Q: What does DFT-HSE06 give for Tl2BiSc5Te10 (space group C2/m)?
A: The V/N is 33.2 Å^3/atom.

Q: What does DFT-r2SCAN give for Ni4LiO5 (space group C2/m, no. 12)?
A: The V/N is 8.7 Å^3/atom.

Q: What does DFT-r2SCAN give for K2GeH2 (space group P21/m, no. 11)?
A: The V/N is 23.7 Å^3/atom.

Q: What does r2SCAN+rVV10 give for TlLi3F6 (space group Pna21, no. 33)?
A: The V/N is 10.8 Å^3/atom.